r2SCAN+rVV10 gives orthorhombic antiperovskite Ba₃SiO a bulk modulus of 43 GPa.